First-principles data

PET-OMat-S+D3(BJ) (machine-learned potential) gives an I dopant on a Se site in HgZnSSe (No. 25) (1 in every 8 substituted) a substitutional energy of 0.11 eV.

DFT-LDA predicts that the MgCuO2(001) surface (No. 141) (4.5 Å slab) has a surface energy per unit area of 0.64 J/m².

rev-vdW-DF2 gives WMoSi4 (No. 12) a mean density of states in a window of roughly ±0.4 eV centred on EF of 0.120 states/eV per atom.

GGA-PBEsol gives a neutral interstitial H atom in rock-salt protactinium nitride (32-atom cell, Pa-rich growth conditions) a defect formation enthalpy ΔHf of 0.46 eV.

r2SCAN+rVV10 predicts that a sheet of MoSTe has an average in-plane Young's modulus Y2D of 108.5 N/m.

LAK predicts that a freestanding sheet of bismuth chloride has an ionisation energy of 8.23 eV.

PW91 predicts that the rock-salt silicon carbide(001) surface (No. 225) (16.2 Å slab) has a mean density of states in a window of roughly ±0.2 eV centred on EF of 0.218 states/eV per atom.

r²SCAN gives the zinc-blende copper(I) chloride(110) surface (No. 216) (5.6 Å slab) an average nearest-neighbor distance ⟨dNN⟩ of 2.252 angstrom, a height difference between the highest and lowest nuclei in the film of 4.300 angstrom and a minimum nearest-neighbour distance of 2.225 angstrom.

GGA-PBEsol predicts that KNa3Te2O6 (No. 147) has a formation enthalpy of -1.50 eV atom⁻¹.

PET-OMAD-S (machine-learned potential) gives the (100) surface of NbRuAl2 (I-4m2) (5.9 Å film) a surface energy per unit area of 2.02 J/m².

DFT-LDA gives Ti6BGaSi (No. 174) (remark: doubtful: it includes the strain energy of another functional's geometry) an energy of mixing ΔE_mix (reference states: Ti6BSi2 and Ti6BGa2, both in space group P-62m) of -1.245 meV atom⁻¹.

rSCAN predicts that As substituting for Si in CsCl-type RuSi (Pm-3m) (1 in 16) has a mean density of states in a window of roughly ±0.4 eV centred on EF of 0.176 states/eV per atom.

GGA-PBEsol predicts that O substituting for N (next to 1 Al and 3 Ga) in Ga3AlN3P (P3m1) (1 in 12) has a mean density of states in a window of roughly ±0.4 eV centred on EF of 0.101 states/eV per atom.

GGA-PBEsol gives the ZrRuN2(11-20) surface (No. 166) (9.9 Å slab) a surface energy per unit area of 3.07 J/m².

RPBE predicts that a sheet of Mo2SeS3 has an ionisation energy of 5.62 eV.

vdW-DF-cx gives a freestanding sheet of HfSeTe (No. 156) (2-layer) a mean density of states in a window of roughly ±0.2 eV centred on EF of 0.221 states/eV per atom.

GGA-PBEsol gives the ZrSi2-type hafnium digermanide(001) surface (7.5 Å slab) a mean density of states in a window of roughly ±0.2 eV centred on EF of 0.362 states/eV per atom.

GGA-PBEsol gives the AuCu2Sn(100) surface (No. 40) (6.5 Å slab) a vacuum work function of 4.65 eV.

HSE predicts that InGaP2 (No. 156) has a calculated band gap Eg of 1.53 eV. Measurements on InGaP2 (phase not stated) find a band gap of 1.83 eV (p-type).

r²SCAN predicts that the (100) surface of SrZrO3 (Pnma) (8.7 Å film) has an ionisation energy of 6.13 eV.

r²SCAN predicts that the In3AlGaN2As3(010) surface (No. 8) (5.8 Å slab) has an electron affinity of 4.34 eV.

LAK predicts that the thallium gallium telluride(101) surface (No. 140) (10.5 Å slab) has an electron affinity of 3.95 eV.

WC gives N substituting for O (site 1 of 5) in In2GeSiO7 (Cm) (1 in 21) a total spin moment ms of the cell of 1 μ_B and a maximum atom-resolved spin moment of 0.761 μ_B.

GGA-PBE gives K2LaScNb4O12 (No. 139) (remark: doubtful: the cell and its end members may not have kept one structure) an energy of mixing ΔE_mix (reference states: KLaNb2O6 and KScNb2O6, both in space group P4/mmm) of -0.649 meV atom⁻¹.

DFT-LDA predicts that a freestanding sheet of boron nitride (No. 42) (3-layer) has an electron affinity of 2.30 eV. Experimentally, BN (cubic, F-43m) has an electron affinity of -0.3 eV.

RPBE predicts that the YSc2N3(110) surface (No. 139) (6.9 Å slab) has an electron affinity of 2.56 eV.

GGA-PBEsol predicts that GeSi4 (No. 160) has a lattice constant a of 3.880 angstrom and a unit-cell edge length c of 47.49 angstrom.

PET-OMat-S (machine-learned potential) gives ZrTa5C6 (No. 164) a formation enthalpy of -0.70 eV atom⁻¹.

GGA-PBE gives the (110) surface of AlN (F-43m) (20.1 Å film) (remark: doubtful: it includes the strain energy of another functional's geometry) a surface energy per unit area of 2.38 J/m².

WC predicts that the ZrTi2(10-10) surface (No. 191) (8.1 Å slab) has a mean density of states in a window of roughly ±0.2 eV centred on EF of 1.710 states/eV per atom.

PBE+D3 predicts that a Ge dopant on a B site in Sr2MgB2O6 (No. 12) (with 16.7% germanium) has a total spin moment ms of the cell of 1 μ_B and a maximum atom-resolved spin moment of 0.345 μ_B.

DFT-LDA predicts that a neutral La vacancy defect in rock-salt lanthanum antimonide (32-atom cell, Sb-rich growth conditions) (remark: doubtful: it includes the strain energy of another functional's geometry) has a defect formation enthalpy ΔHf of 3.14 eV.